{"formula": "CoAu2O5", "sg": "C2", "xc": "DFT-r2SCAN", "energy of the lowest non-ferromagnetic order relative to the ferromagnetic state [meV per magnetic atom]": 14}